r2SCAN+rVV10 gives GeSO (Cm) an E_f of -0.91 eV atom⁻¹. HISS+SOC predicts that monoclinic Ti4PAsBiSb (P2/m) (+3% biaxial strain in the (001) plane) has an atomic volume of 19.3 Å3/atom.